Q: What does r²SCAN give for hexagonal Cu9Mg2Sr (P63/mmc, hexagonal)?
A: The magnetic moment is 0.00 μB per atom.

Task: estimate the HSEsol result for tetragonal CaCdSe2 (P4/nmm, tetragonal).
Answer: magnetic moment 0.00 μB per atom

Q: What does r²SCAN give for Cu4AgSn (F-43m)?
A: The magnetic moment is 0.00 μB per atom.

Task: estimate the r²SCAN result for rhombohedral Al4Co5Ge (R-3m, rhombohedral).
Answer: magnetic moment 0.00 μB per atom

Q: What does r²SCAN+rVV10 give for triclinic (C4H4N2)(C2I2) (P-1, triclinic)?
A: The magnetic moment is 0.00 μB per atom.

Q: What does r²SCAN give for monoclinic HfN4Y5 (C2/m, monoclinic)?
A: The magnetic moment is 0.00 μB per atom.

Task: estimate the r²SCAN+rVV10 result for orthorhombic Cd4Y (Imma, orthorhombic).
Answer: magnetic moment 0.00 μB per atom

Q: What does r²SCAN+rVV10 give for tetragonal ordered GaSb0.125As0.875 (P-42m, tetragonal)?
A: The magnetic moment is 0.00 μB per atom.

Task: estimate the PBE0 result for Li2PbHfF8 (I-4).
Answer: magnetic moment 0.00 μB per atom

Task: estimate the r²SCAN result for zinc-blende GaN (F-43m, cubic).
Answer: magnetic moment 0.00 μB per atom

Q: What does r²SCAN give for rhombohedral BiCHf2 (R-3m, rhombohedral)?
A: The magnetic moment is 0.00 μB per atom.

Task: estimate the r²SCAN result for tetragonal Ba8O24Sb4Zr3 (I4/mmm, tetragonal).
Answer: magnetic moment 0.00 μB per atom

Task: estimate the r²SCAN+rVV10 result for tetragonal In2Mg4N (I41/amd, tetragonal).
Answer: magnetic moment 0.00 μB per atom

Q: What does r²SCAN give for monoclinic Ca2IrO6Ru (C2/m, monoclinic)?
A: The magnetic moment is 0.00 μB per atom.

Task: estimate the r²SCAN result for monoclinic B3Li6O9Y (P21/c, monoclinic).
Answer: magnetic moment 0.00 μB per atom

Task: estimate the r²SCAN+rVV10 result for rock-salt BaO.
Answer: magnetic moment 0.00 μB per atom